First-principles data

Formula & Space group & System & Theory & Remark & Result \\
\hline
ordered In₀.₂Ga₀.₈As₀.₈Sb₀.₂ & Cm & - & r2SCAN meta-GGA & - & cell length a 13.72 Å; cell parameter along the b axis 4.133 Å; lattice parameter c 10.14 Å; D_calc 5.413 g/cm³; mean nearest-neighbor separation 2.487 Å; conventional unit cell angle β 119.6 ° \\
AlTlBeSe₄ & I-4 & - & BEEF-vdW & - & lowest optical-branch frequency at the BZ center (negative for an imaginary mode) 62.80 1/cm \\
Au₂RbSbSe₄ & I222 & P = 1.5 GPa & DD-RSH-CAM & - & computed E_g 1.73 eV \\
Ag2HgGeS3Te & Cm & +1.5% biaxial strain in the (001) plane & r2SCAN meta-GGA & - & average volume per atom 25.2 Å³/atom \\
Na2ScPS4 & P2/m & - & MACE-MPA-0 (machine-learned potential) & - & average volume per atom 19.9 Å³/atom \\
PbLaRbF₆ & P3 & - & HSE06 hybrid DFT & - & average volume per atom 16.5 Å³/atom \\
CoPt3Al4 & R3 & - & PET-OMat-S (machine-learned potential) & - & bulk elastic modulus 175 GPa \\
Sc₂YLi₃S₃Te₃ & P31m & (10-10) biaxial strain, ε = +0.8% & PET-OMAD-S (machine-learned potential) & without LO-TO splitting & highest-frequency Γ mode without LO–TO splitting 372 1/cm \\